compound	case	theory	remark	energy of mixing from SbNbS4 and SbTaS4 as such sheets [meV/atom]
Nb1 S8 Sb2 Ta1	nanosheet	PBE	doubtful: the cell and its end members may not have kept one structure	-0.775